Crystal  Space group  Case  Theory  Remark  Result
orthorhombic Al$_{3}$Ni  Pnma, No. 62  Al-on-Ni antisite defect  RPBE + dilute-defect thermodynamics with r²SCAN vibrations  not checked against measurements  log10 of the equilibrium concentration per lattice site at 400 °C (stoichiometric crystal) -10.3; log10 of the equilibrium concentration per lattice site at 400 °C (0.2 at.% excess Al) -4.9; log10 of the equilibrium concentration per lattice site at 400 °C (0.2 at.% excess Ni) -14.3
θ-Al$_{2}$O$_{3}$  C2/m, No. 12  F on the O site, most favourable atomic arrangement for each defect charge  hybrid DFT (HSE06)  not checked against measurements  relaxation volume (charge -1, Fermi level at the valence band top) 6.6 Å³; relaxation volume (charge -1, Fermi level at the conduction band bottom) -0.7 Å³; slope of the formation energy with tensile biaxial strain in the (001) plane (charge -1, Fermi level at the valence band top) -226 meV/%; slope of the formation energy with tensile strain under uniaxial stress along [100] (charge -1, Fermi level at the valence band top) -25 meV/%
Ni(iPr-dad)2 adsorbed on Ni/Si-terminated NiSi(111)  -  iPr-dad: 1,4-diisopropyl-1,4-diazabutadiene  r²SCAN+rVV10//rev-vdW-DF2  the same calculation in rev-vdW-DF2 missed its lab check  adsorption energy (negative if bound) -2.09 eV; formation energy (against Ni(s), CH4(g), NH3(g) and H2(g)) 15.79 eV
pristine TiN(100)  -  Ga atom (bonded to 3 C, and to N of the surface) of intact adsorbed GaMe3, areal coverage of 0.86 per square nanometer  r²SCAN on r²SCAN+rVV10 geometries  the hole is probably overscreened in this small cell  Bader charge of Ga (with the core hole, counting its charge) 1.54 e; adsorbate's gain of Bader electrons with the core hole (which overstates the charge transfer) 0.44
bixbyite In$_{2}$O$_{3}$  Ia$\bar{3}$, No. 206  Al on the In site, substitutional site 8a, coordination number 6 with O ligands, mean bond length at the site 2.18 Å  DFT (r2SCAN)  -  Bader charge of the Al atom (defect charge +2) 2.59 e; Bader charge of the Al atom (defect charge 0) 2.59 e
an isolated pair of neutral Fe and Ga atoms  -  lowest electronic state found, spin-unrestricted  scalar-relativistic r²SCAN  spin-contaminated, so the true ground state's may differ  net number of unpaired spins (1.8 Å apart) 3; net number of unpaired spins (2 Å apart) 3; net number of unpaired spins (2.2 Å apart) 3
rutile GeO2  P42/mnm  N on O's site next to interstitial H, charge +1, spin 1/2, about Cs symmetry, nucleus: O with 3 Ge at 1.89 to 1.92 Å and 1 H at 2.14 Å, 2.67 Å from the atom with the most spin, mean of 2 alike  r²SCAN on HSE06 geometries  in a test radical the isotropic part was over 25% off the all-electron value  isotropic ¹⁷O hyperfine coupling a -8.33 MHz; axial ¹⁷O hyperfine coupling b (A∥ = a + 2b) -4.31 MHz
Cl-terminated ($\bar{1}$11) surface of monoclinic HfO$_{2}$ with 9.2 Cl atoms per nm²  -  reaction Hf* + Cl* + HNMe2(g) → Hf(NMe2)* + HCl(g) at a top Hf atom (originally bonded to 4 O and 3 Cl), 1.31 nm² supercell  RPBE//r²SCAN+rVV10  not checked against measurements; includes the strain of a crowded layer; may include a rearrangement of the surface  reaction energy of the ligand's uptake -1.10 eV